Calculated properties

compound; symmetry; functional; average volume per atom [Å^3/atom]
Na8AuSc7O16; #12; DFT-r2SCAN; 12